WC predicts that a (110)-oriented surface of Ni$_3$Rb$_2$S$_4$ (space group Fmmm, #69) (10.0 Å film) (remark: doubtful: it includes the strain energy of another functional's geometry) has a γ$_{surf}$ of 0.91 J/m^2.
r2SCAN meta-GGA gives the (101) surface of Ti3FeRh2 (space group P4/mmm) (8.4 Å film) a γ$_{surf}$ of 2.52 J/m^2.
LDA+U predicts that a (110)-oriented surface of CoAsO$_4$ (space group Imma, #74) (10.0 Å film) (remark: doubtful: it includes the strain energy of another functional's geometry) has a γ$_{surf}$ of 1.28 J/m^2.
optPBE-vdW gives a (10-10)-oriented surface of Ga$_3$NiRu$_2$Zr$_3$ (space group P-62m, #189) (12.3 Å film) (remark: doubtful: it includes the strain energy of another functional's geometry) a γ$_{surf}$ of 2.01 J/m^2.
SG4 predicts that a (001)-oriented surface of BiIn$_2$Te (space group Cmcm, #63) (12.4 Å film) (remark: doubtful: it includes the strain energy of another functional's geometry) has a γ$_{surf}$ of 0.24 J/m^2.
DFT (PBEsol) predicts that the (100) surface of LaPdGeN (space group P4/nmm) (7.9 Å film) has a γ$_{surf}$ of 1.14 J/m^2.
SevenNet-0 (machine-learned potential) predicts that the (11-20) surface of Ti4SiC2Sb (space group P-6m2) (6.2 Å film) has a γ$_{surf}$ of 1.64 J/m^2.
DFT-LDA gives the (111) surface of Mg6In2N (space group Fm-3m) (20.4 Å film) (remark: doubtful: it includes the strain energy of another functional's geometry) a γ$_{surf}$ of 0.68 J/m^2.
PET-MAD-S 1.6 (machine-learned potential) predicts that a (100)-oriented surface of GaPtNb$_6$ (space group I4/mmm, #139) (11.9 Å film) has a γ$_{surf}$ of 2.18 J/m^2.
r2SCAN meta-GGA gives the (110) surface of Cu2HgGeS2Se2 (space group Fmm2) (5.6 Å film) a γ$_{surf}$ of 0.37 J/m^2.
DFT (PBEsol) predicts that a (11-20)-oriented surface of Y$_4$ZnC$_2$Bi (space group P-6m2, #187) (7.2 Å film) has a γ$_{surf}$ of 1.00 J/m^2.
DFT (PBEsol) predicts that a (100)-oriented surface of Ga$_2$AgPtSr (space group P4/nmm, #129) (8.8 Å film) has a γ$_{surf}$ of 1.00 J/m^2.